First-principles data

1. CoNbTi2Hf3Sb2 (Amm2, #38): r2SCAN B0 139 GPa